First-principles data

crystal, space group, case, method, remark, result
As2 Ga4 P1 Sb1, "R3m, #160", +1% (0001) biaxial strain, PBEsol, -, "energy relative to the unstrained cell 1.972 meV/atom; mean in-plane stress, positive in tension 1.434 GPa"
Cu1 O2 Sn1, "P4mm, #99", +1.5% [100] uniaxial strain, PBE+D3(BJ), doubtful, energy relative to the unstrained cell 1.309 meV/atom
As1 Ba2 Br2 Cs1, "P-6m2, #187", -1.5% (0001) biaxial strain, PET-OMAD-S+D3(BJ) (machine-learned potential), -, "energy relative to the unstrained cell 2.578 meV/atom; mean in-plane stress, positive in tension -0.734 GPa"
TaNbN2, P-6m2, +2% biaxial strain in the (11-20) plane, PET-MAD-S 1.6 (machine-learned potential), -, "energy relative to the unstrained cell 13.47 meV/atom; mean in-plane stress, positive in tension 9.907 GPa"
AlBN2, Cm, +1% biaxial strain in the (001) plane, PBE, -, "energy relative to the unstrained cell 2.662 meV/atom; mean in-plane stress, positive in tension 4.945 GPa"
ScZnAlO4, R3m, "+2% biaxial strain in the (0001) plane, other dimensions held", MACE-MPA-0 (machine-learned potential), -, "energy relative to the unstrained cell 10.33 meV/atom; mean in-plane stress, positive in tension 7.036 GPa"
Al1 As3 Ga1 In1, "Imm2, #44", "under biaxial strain of +3% in the (100) plane, other dimensions fixed", PET-OMAD-S (machine-learned potential), -, "energy relative to the unstrained cell 19.03 meV/atom; mean in-plane stress, positive in tension 3.861 GPa"
Cd4 Hg2 S1 Se5, "P3m1, #156", +0.8% (11-20) biaxial strain, PET-OMAD-S (machine-learned potential), -, "energy relative to the unstrained cell 0.747 meV/atom; mean in-plane stress, positive in tension 0.547 GPa"
SnGe2Si3N8, Pm, +1.2% biaxial strain in the (001) plane, MACE-MPA-0 (machine-learned potential), -, "energy relative to the unstrained cell 2.935 meV/atom; mean in-plane stress, positive in tension 3.126 GPa"
Pb2SnSeTe2, Cm, -0.75% biaxial strain in the (100) plane, MACE-MPA-0 (machine-learned potential), -, "energy relative to the unstrained cell 0.561 meV/atom; mean in-plane stress, positive in tension -0.360 GPa"
Hf1 S8 Sn3, -, "2D form, biaxial in-plane strain ε = +1%", PBEsol, -, "energy relative to the unstrained cell 1.914 meV/atom; mean in-plane stress, positive in tension 0.842 N/m"
α-Si3N4, -, "under biaxial strain of +2.4% in the (11-20) plane, other dimensions fixed", PET-MAD-S 1.6+D3(BJ) (machine-learned potential), -, "energy relative to the unstrained cell 19.77 meV/atom; mean in-plane stress, positive in tension 12.21 GPa"
As1 Ga3 Sb2, "P3m1, #156", +1.5% (0001) biaxial strain, MACE-MPA-0 (machine-learned potential), -, "energy relative to the unstrained cell 4.166 meV/atom; mean in-plane stress, positive in tension 1.566 GPa"
Co1 Mn1 Ni6, "P4/mmm, #123", +1% [001] uniaxial strain, MEAM (force field), -, "energy relative to the unstrained cell 0.498 meV/atom; uniaxial stress, positive in tension 1.438 GPa"
B2 Fe1, "Pnma, #62", +2% (010) biaxial strain, PBEsol, -, "energy relative to the unstrained cell 11.79 meV/atom; mean in-plane stress, positive in tension 13.06 GPa"
O5 Ti1 W1, "Amm2, #38", +3.6% (001) biaxial strain, PBEsol, -, "energy relative to the unstrained cell 50.32 meV/atom; mean in-plane stress, positive in tension 16.48 GPa"
Hf1 O4 Sn1, "P-3m1, #164", -2% (0001) biaxial strain, LDA, -, "energy relative to the unstrained cell 14.59 meV/atom; mean in-plane stress, positive in tension -9.278 GPa"
Fe, "Fm-3m, #225", -0.8% (001) biaxial strain, PET-OMAD-S (machine-learned potential), -, "energy relative to the unstrained cell 2.182 meV/atom; mean in-plane stress, positive in tension -4.516 GPa"
Al4 Ir1 Pt3, "R3, #146", -2% [0001] uniaxial strain, PET-MAD-S 1.6 (machine-learned potential), -, "energy relative to the unstrained cell 3.581 meV/atom; uniaxial stress, positive in tension -4.108 GPa"
Ge1 O6 Si1 W1, "P2, #3", -1% (001) biaxial strain, PBE, -, "energy relative to the unstrained cell 1.577 meV/atom; mean in-plane stress, positive in tension -1.324 GPa"
wurtzite AlN, -, +2% (0001) biaxial strain, MEAM (force field), -, "energy relative to the unstrained cell 8.339 meV/atom; mean in-plane stress, positive in tension 5.870 GPa"
Mo1 W6, "R-3, #148", +1.5% (0001) biaxial strain, PBE, -, "energy relative to the unstrained cell 11.68 meV/atom; mean in-plane stress, positive in tension 7.703 GPa"
Mo2 S1 Se2 Te1, "P3m1, #156", +1.5% (0001) biaxial strain, MACE-MPA-0+D3(BJ) (machine-learned potential), -, "energy relative to the unstrained cell 5.023 meV/atom; mean in-plane stress, positive in tension 2.496 GPa"
MgHgZn2O4, P3m1, +6.75% shear strain between [0001] and [1-100], PET-OMAD-S (machine-learned potential), -, energy relative to the unstrained cell 3.717 meV/atom; shear stress 1.479 GPa